{"compound": "Be₃Rh₄Si", "space_group": "Im-3m", "method": "DFT-r2SCAN", "V/N [A^3/atom]": 11.0}
{"compound": "KBaHgBi", "space_group": "P4/nmm", "method": "DFT-r2SCAN", "ρ [g/cm^3]": 6.39, "ΔE vs. competing phases [meV/atom]": 15, "cohesive energy [eV atom⁻¹]": 2.16}